According to HSE06, O-site Ge (Ge_O) (site 2 of 5) in β-magnesium molybdate (sublattice concentration 1/32) (remark: doubtful: two programs disagree under PBEsol) has a maximum atom-resolved spin moment of 0.440 μ_B.
At the HSE06 level, Pb-site Sb (Sb_Pb) in HPbOI in #62 (with 25% antimony) (remark: doubtful) shows a maximum atom-resolved spin moment of 0.186 μ_B.
According to r²SCAN+rVV10, a sheet of MnAs2F12 in P-1 (1 layer) has a maximum atom-resolved spin moment of 4.446 μ_B.
According to r²SCAN+rVV10, Cs2CuMnCl6 in I4/mmm has a maximum atom-resolved spin moment of 4.238 μ_B.
According to HSE06, TiVO4 in Pmc21 has a maximum atom-resolved spin moment of 1.026 μ_B.
According to HSE06, Mg₄MnSTe₄(100) surface in #82 (slab thickness = 9.8 Å) has a maximum atom-resolved spin moment of 4.497 μ_B.
At the HSE06 level, a two-dimensional structure of MnSn₂O₂Cl₂ in #12 (2-layer-thick film) (remark: not the ground state) shows a maximum atom-resolved spin moment of 4.345 μ_B.
At the r2SCAN level, vanadium-site Re (Re_V) in CaV₂O₆ (calcium metavanadate) in #12 (with 16.7% rhenium) shows a maximum atom-resolved spin moment of 0.534 μ_B.
According to HSE06, FeNiTi2O6 in R3 has a maximum atom-resolved spin moment of 3.678 μ_B.
At the r2SCAN level, Ba₂PoMnO₆(110) surface in #225 (slab thickness = 5.8 Å) (remark: not the ground state) shows a maximum atom-resolved spin moment of 2.393 μ_B.
At the r2SCAN level, the (001) surface of EuI₂ (europium diiodide) in #61 (slab thickness = 8.1 Å) shows a maximum atom-resolved spin moment of 6.986 μ_B.
At the r2SCAN level, dolomite-type CaCoC₂O₆ shows a maximum atom-resolved spin moment of 2.669 μ_B.
According to HSE06, MnPd₄Al₅(110) surface in #123 (slab thickness = 4.3 Å) has a maximum atom-resolved spin moment of 4.288 μ_B.
At the BEEF-vdW level, Zr-site Sc (Sc_Zr) in a sheet of ordered Zr₀.₅Ti₀.₅SeTe (sublattice concentration 1/12) shows a maximum atom-resolved spin moment of 0.092 μ_B.
At the LDA level, the (100) surface of Cs2MoOBr5 in I4mm (7.5 Å film) shows a maximum atom-resolved spin moment of 0.797 μ_B.
At the HISS level, Ba2LaRuS6 in Fm-3m (remark: not the ground state) shows a maximum atom-resolved spin moment of 2.098 μ_B.